Computed values

yttrium-doped wurtzite Al0.67Sc0.33N (16.7% of cation sites), ε = 0% (biaxial), (0001) film, Al24Sc16Y8N48 SQS supercell, collective wurtzite-to-wurtzite inversion via the layered-hexagonal geometry by DFT (LDA) (remark: the same calculation in r2SCAN+rVV10 missed its lab check; real films switch at far lower fields) -> intrinsic coercive field from the path's steepest slope (forward) 14.3 MV/cm, intrinsic coercive field from the path's steepest slope (backward) 14.3 MV/cm
amorphous phase of In-Ga-Zn-O with 1:3:2 cation stoichiometry, 12 non-hydroxyl O atoms (those within 4 Å of the defect) at interstitial H (charge -1; as a hydroxyl; nearest metals Zn at 2.4 Å, Ga at 2.4 Å, In at 2.7 Å, Zn at 2.8 Å and Zn at 2.8 Å) by DFT (r2SCAN) (remark: not checked against measurements; a learned potential made the glass; metals trap two of the electrons, and in HSE06 such forms are almost never as stable as charge +1; without the cell's charged background, about 0.2 eV higher per unit of positive charge) -> mean initial-state O 1s binding-energy shift (relative to the same atoms without the defect) -0.04 eV
otherwise adsorbate-free GaAs(110) slab with an applied in-plane strain of +3.0%, reaction H* + H* → H2(g) (recombinative desorption) at two bonded surface atoms (Ga-H and As-H), 1.44 nm² supercell by ωB97M-V//r2SCAN+rVV10 (remark: not checked against measurements) -> reaction energy (to the separated products) 0.28 eV, reaction energy (to the adsorbed products, before desorption) 0.17 eV, desorption energy of the gaseous product 0.11 eV
α-cristobalite SiO2(101) surface with 4.9 single silanol groups/nm², reaction Al-O-H* + AlMe3 → Al-O-AlMe2* + CH4 (next cycle's ligand exchange; following O-H* + AlMe3 → O-AlMe2* + CH4 and then O-AlMe2* + H2O → O-AlMe(OH)* + CH4 and then O-AlMe(OH)* + H2O → O-Al(OH)2* + CH4; the grafted Al is bonded to one O and one OH of the surface), cell area 1.63 nm² by HSE06-D3(BJ)//r2SCAN+rVV10 (remark: r2SCAN+rVV10 missed its lab check on barriers; a barrierless path may exist; the reference surface relaxed to a lower form; the starting fragment isn't quite the equation's) -> activation barrier (from the adsorbed state) 0.46 eV, transition-state energy (relative to the separated reactants) -1.11 eV, reverse barrier (from the adsorbed products) 0.58 eV
gas-phase dissociative ionization e⁻ + CrCp(CO)2(NO) → CrCp(CO)(NO)⁺ + CO + 2 e⁻ by PBE0-D3(BJ)//ωB97X-D3(BJ) (remark: not checked against measurements; the double hybrid and the other functionals disagree; a ground state's spin is unsure) -> thermochemical threshold energy at 0 K 8.75 eV
(10-10) face of β-Si3N4 (4.5 NH2 + 4.5 NH per nm²) after adsorption of 3.0 HF per nm², 1.32 nm² supercell by RPBE//r2SCAN+rVV10 -> shift of the vacuum level from the unmodified surface (against the potential deep in the slab) 0.08 eV
hexagonal lanthanum sesquioxide [P-3m1], aluminum-nitrogen pair (Al_La–N_O), charge +2, at a 4-fold site of O, C1 symmetry, local vibrational mode: the 2nd highest of 5 by HSE06 at r2SCAN's lattice (remark: its lab check passed, but had no case like this) -> harmonic wavenumber 719 cm-1
monoclinic gallium sesquioxide, iron-zinc pair (Fe_Ga–Zn_Ga), charge +1, spin 3/2, on the Ga site with 4 O at a mean 1.84 Å and the Ga site with 6 O at a mean 2.00 Å, about C1 symmetry, nucleus: O with 1 Fe at 1.72 Å, 1 Zn at 2.07 Å and 1 Ga at 2.10 Å, 1.72 Å from the atom with the most spin by hybrid DFT (HSE06) (remark: the ground state is unsure) -> isotropic ¹⁷O hyperfine coupling a -12.3 MHz, axial ¹⁷O hyperfine coupling b (A∥ = a + 2b) 13.6 MHz, quadrupole coupling eQVzz/h of ¹⁷O -6.26 MHz, field-gradient asymmetry η 0.22, net spin on the atom (in its Voronoi cell) 0.229 electrons, net s spin on the atom (in its PAW sphere) 0.005 electrons